Calculated properties

r2SCAN meta-GGA predicts that Mg6Pt2Ag (No. 164) has a volume per atom of 17.6 A^3/atom.
r2SCAN meta-GGA predicts that a Mo dopant on a Zn site (Mo_Zn) in chalcopyrite ZnGeP2 (1 out of 8) has an a-axis length of 5.446 Å, a unit-cell parameter c of 10.77 Å, a ⟨d_NN⟩ (dopant site, 4-fold coordination) of 2.325 Å and a lattice volume change on a per-atom basis of 0.494 %.
DFT (PBEsol) predicts that CdMg2ZnTe4 (No. 25) has a harmonic average of the effective mass of holes over crystal directions of 0.314 m₀ and a mixing energy relative to CdZn3Te4 and CdMg3Te4 in the Pmm2 structure of 8.360 meV per atom.
HSE06 hybrid DFT gives Ti6SnPb (Amm2) a calculated energy gap of 0.00 eV.
DFT (PBEsol) gives a neutral Se-site vacancy (V_Se) (site 3 of 8) in Cd5Zn3Se8 (No. 156) (pure-element reservoirs, 48-atom supercell) an E_form of 2.97 eV.
DFT (PBEsol) gives CoAuSn4 (No. 123) a volume per atom of 21.8 A^3/atom.
HSE06 hybrid DFT predicts that the GdZnPO(11-20) surface (No. 166) (d_slab = 9.7 Å) has a calculated energy gap of 1.88 eV.
HSE06 hybrid DFT predicts that the Ta2Nb5(0001) surface (No. 166) (d_slab = 19.9 Å) has a calculated energy gap of 0.00 eV.
PET-OMat-S (machine-learned potential) predicts that a Ge dopant on a B site (Ge_B) (site 1 of 6) in B8N3P4As (No. 25) (1 out of 32) has a substitution energy of 2.41 eV.
r2SCAN meta-GGA predicts that W substituting for Cr in YCr4Cu3O12 (Im-3) (1 in 8) (remark: doubtful) has a substitution energy of -1.67 eV.
AM05 predicts that C substituting for N (next to 6 Nb) in Nb3MoN4 (P-6m2) (1 in 16) has an average DOS within approximately ±0.4 eV of the Fermi level of 0.343 states/eV per atom.
DFT (PBEsol) gives the Ag2CrGaF8(010) surface (No. 65) (d_slab = 7.6 Å) a VBM depth below vacuum of 6.16 eV.
r2SCAN meta-GGA predicts that Mo2Mn2VCo (No. 12) has a transverse acoustic velocity v_T in polycrystalline form of 3.594 km s⁻¹ and a Debye temperature from elastic constants of 516.5 K.
r2SCAN meta-GGA predicts that the SrAs(11-20) surface (No. 187) (d_slab = 14.4 Å) has a VBM depth below vacuum of 2.50 eV.
DFT (PBEsol) predicts that the ScCuOS(101) surface (No. 129) (d_slab = 13.2 Å) has a VBM depth below vacuum of 4.47 eV.
SOGGA gives the Ti2Pd2In(100) surface (No. 127) (d_slab = 7.4 Å) an average DOS within approximately ±0.2 eV of the Fermi level of 1.206 states/eV per atom.